InGaZnO4 in a low-density amorphous state at 5.24 g/cm³, O atom (bonded to 2 Ga and 2 Zn; to 1 Ga and 3 Zn without the defect; 2.21 Å from the defect) at an O vacancy (charge +2; the missing O was bonded to 1 In, 1 Ga and 1 Zn; nearest metals In at 1.8 Å, Zn at 2.1 Å, Ga at 2.5 Å, Zn at 2.8 Å and Zn at 3.1 Å) | r2SCAN (remark: not checked against measurements; a learned potential made the glass; includes a lasting rearrangement of the glass; without the cell's charged background, about 0.2 eV higher per unit of positive charge; with the core hole its sign may differ) | initial-state O 1s core-level shift (CLS) from the mean O binding energy in the defect-free film 0.76 eV | initial-state O 1s core-level shift (CLS) from the same atom's binding energy in the pristine structure 0.84 eV